{"compound": "wurtzite SiGe", "space_group": "P63mc", "system": "under uniaxial strain of +2.4% in the [11-20] direction", "method": "Tersoff (force field)", "atomic volume [Å³ per atom]": 21.6}
{"compound": "Zr2HfCN2", "space_group": "Immm", "method": "DFT (PBEsol)", "atomic volume [Å³ per atom]": 12.0}